The (131) surface of ScHf3S6 (C2/m) (ending in ScHf3S6 over ScHf3S6) was studied in r2SCAN, where its surface relaxation Δz of the outer Sc atoms (relative to the slab center, outward positive) equals -0.14 Å.

Within r2SCAN+rVV10, the BiSb₂Te₄(101̄1) surface (R3̄m, #166) (Sb-terminated, with Te beneath) is found to have a surface formation energy of 0.33 J m-2.